Computed values

Ta(HF)(NH)F2* → Ta(NH)F2* + HF* on TaN(10-11) (ε phase, N-term.); rev-vdW-DF2 (remark: freeing the products takes more than this barrier; a reactant or product has no intact minimum); length of the breaking Ta-F bond in the transition state: 2.98 Å; rigid-slab imaginary frequency at the first-order saddle point, given as a positive number: 52 cm⁻¹; Bader charge on the adsorbate in the transition state (net): -0.37 e; ΔZPE‡ (forward): -0.01 eV